loss of NH<sub>2</sub>⁺ from gaseous GaF<sub>2</sub>(NH<sub>2</sub>)⁺ to leave neutral GaF<sub>2</sub>
functional: ωB97M-V//ωB97X-D3(BJ)
remark: not checked against measurements
dissociation energy at 0 K: 4.49 eV

unimolecular decomposition of the free MoHCl<sub>2</sub> cation to H + MoCl<sub>2</sub>⁺
functional: ωB97M-V//ωB97X-D3(BJ)
remark: not checked against measurements
dissociation energy at 0 K: 2.32 eV

unimolecular decomposition of the free SnOF cation to O + SnF⁺
functional: ωB97M-V//ωB97X-D3(BJ)
remark: not checked against measurements; a ground state's spin is unsure
dissociation energy at 0 K: 0.44 eV

gas-phase dissociation SiMe2(NiPr2)⁻ → SiMe2⁻ + NiPr2
functional: ωB97M-V//ωB97X-D3(BJ)
remark: not checked against measurements
dissociation energy at 0 K: 3.36 eV

gas-phase fragmentation [Hf(GeH<sub>3</sub>)Cl<sub>3</sub>]⁺ → [HfCl<sub>3</sub>]⁺ + GeH<sub>3</sub>
functional: ωB97M-V//ωB97X-D3(BJ)
remark: not checked against measurements
dissociation energy at 0 K: 1.42 eV

the gas-phase dissociation IrCl4⁻ → IrCl3 + Cl⁻
functional: ωB97M-V//ωB97X-D3(BJ)
remark: not checked against measurements
dissociation energy at 0 K: 3.33 eV

gas-phase dissociation SiH2=NH⁻ → SiHNH + H⁻, parent molecule: silanimine
functional: ωB97M-V//ωB97X-D3(BJ)
remark: not checked against measurements
dissociation energy at 0 K: 3.02 eV

gas-phase dissociation HfEt(NMe2)3⁺ (rearranged) → HfEt(NMe2)2⁺ (rearranged) + NMe2
functional: ωB97M-V//ωB97X-D3(BJ)
remark: not checked against measurements
dissociation energy at 0 K: 2.39 eV

gas-phase dissociation MgCl(OSiMe3)⁻ → Mg(OSiMe3) + Cl⁻
functional: ωB97M-V//ωB97X-D3(BJ)
remark: not checked against measurements
dissociation energy at 0 K: 2.04 eV

gas-phase dissociation CH2FCH=CH2⁻ (in loosely held pieces) → CH2FCHCH⁻ + H, parent molecule: 3-fluoropropene
functional: ωB97M-V//ωB97X-D3(BJ)
remark: not checked against measurements; the ion is at best metastable
dissociation energy at 0 K: 3.27 eV

dissociation of SiFCl<sub>2</sub>I⁻ into SiCl<sub>2</sub>I⁻ and F in the gas phase
functional: ωB97M-V//ωB97X-D3(BJ)
remark: not checked against measurements
dissociation energy at 0 K: 4.40 eV

dissociation of OsO<sub>3</sub>F<sub>2</sub>⁻ into OsO<sub>3</sub>F⁻ and F in the gas phase
functional: ωB97M-V//ωB97X-D3(BJ)
remark: not checked against measurements
dissociation energy at 0 K: 3.79 eV

the gas-phase dissociation TiCl4(SMe2)⁺ (in loosely held pieces) → TiCl3(SMe2) + Cl⁺
functional: ωB97M-V//ωB97X-D3(BJ)
remark: not checked against measurements
dissociation energy at 0 K: 7.28 eV

the gas-phase dissociation AlPhCl2⁺ → AlPhCl⁺ + Cl
functional: ωB97M-V//ωB97X-D3(BJ)
remark: not checked against measurements
dissociation energy at 0 K: 2.76 eV

unimolecular decomposition of the free TeHBr cation to Br + TeH⁺
functional: ωB97M-V//ωB97X-D3(BJ)
remark: not checked against measurements
dissociation energy at 0 K: 2.24 eV

gas-phase dissociation RhCp2⁺ → RhCp + Cp⁺
functional: ωB97M-V//ωB97X-D3(BJ)
remark: not checked against measurements
dissociation energy at 0 K: 7.13 eV

gas-phase dissociation Ni(MeCp)F⁺ → NiF + MeCp⁺
functional: ωB97M-V//ωB97X-D3(BJ)
remark: not checked against measurements; spin-contaminated; a ground state's spin is unsure
dissociation energy at 0 K: 3.18 eV

dissociation of MoOBr⁻ into MoO⁻ and Br in the gas phase
functional: ωB97M-V//ωB97X-D3(BJ)
remark: not checked against measurements; a ground state's spin is unsure
dissociation energy at 0 K: 4.41 eV

gas-phase dissociation MgCpBr⁺ → MgCp⁺ + Br
functional: ωB97M-V//ωB97X-D3(BJ)
remark: not checked against measurements
dissociation energy at 0 K: 1.96 eV

gas-phase dissociation SiCl3(dmae)⁺ → SiCl2(dmae) + Cl⁺, dmae: 2-dimethylaminoethoxo
functional: ωB97M-V//ωB97X-D3(BJ)
remark: not checked against measurements
dissociation energy at 0 K: 9.82 eV

unimolecular decomposition of the free CrOCl cation to Cl + CrO⁺
functional: ωB97M-V//ωB97X-D3(BJ)
remark: not checked against measurements; a ground state's spin is unsure
dissociation energy at 0 K: 3.08 eV

dissociation of BH<sub>2</sub>(NCO)⁻ into BH(NCO)⁻ and H in the gas phase
functional: ωB97M-V//ωB97X-D3(BJ)
remark: not checked against measurements; a ground state's spin is unsure
dissociation energy at 0 K: 3.93 eV

unimolecular decomposition of the free SiFClI cation to I + SiFCl⁺
functional: ωB97M-V//ωB97X-D3(BJ)
remark: not checked against measurements
dissociation energy at 0 K: 3.43 eV

removal of one neutral OH fragment from the free ZrF<sub>2</sub>(OH)<sub>2</sub>⁻ ion to leave ZrF<sub>2</sub>(OH)⁻
functional: ωB97M-V//ωB97X-D3(BJ)
remark: not checked against measurements; the ion is at best metastable; a dipole-bound anion wouldn't show in this basis
dissociation energy at 0 K: 4.63 eV

reaction AuH⁺(g) → Au(g) + H⁺(g)
functional: ωB97M-V//ωB97X-D3(BJ)
remark: not checked against measurements
dissociation energy at 0 K: 6.47 eV

the gas-phase dissociation Nb(NtBu)Br⁻ → Nb(NtBu) + Br⁻
functional: ωB97M-V//ωB97X-D3(BJ)
remark: not checked against measurements
dissociation energy at 0 K: 2.34 eV

gas-phase dissociation InMe(NH2)⁺ → InMe + NH2⁺
functional: ωB97M-V//ωB97X-D3(BJ)
remark: not checked against measurements
dissociation energy at 0 K: 6.55 eV

the gas-phase dissociation InMe2(dmp)⁻ (rearranged) → InMe2 + dmp⁻, dmp: 3-dimethylaminopropyl
functional: ωB97M-V//ωB97X-D3(BJ)
remark: not checked against measurements; the ion is at best metastable; a dipole-bound anion wouldn't show in this basis
dissociation energy at 0 K: 2.84 eV

gas-phase dissociation MoH2Cl4⁺ (in loosely held pieces) → MoHCl4⁺ (rearranged) + H
functional: ωB97M-V//ωB97X-D3(BJ)
remark: not checked against measurements
dissociation energy at 0 K: 2.27 eV

the gas-phase dissociation Zn(GeH3)Cl⁻ → Zn(GeH3) + Cl⁻
functional: ωB97M-V//ωB97X-D3(BJ)
remark: not checked against measurements
dissociation energy at 0 K: 1.65 eV

gas-phase dissociation SiMe3(nPr)⁺ → SiMe2(nPr)⁺ + CH3
functional: ωB97M-V//ωB97X-D3(BJ)
remark: not checked against measurements
dissociation energy at 0 K: 1.10 eV

gas-phase dissociation SiH3(hfac)⁻ → SiH3 + hfac⁻, hfac: hexafluoroacetylacetonato
functional: ωB97M-V//ωB97X-D3(BJ)
remark: not checked against measurements
dissociation energy at 0 K: 2.21 eV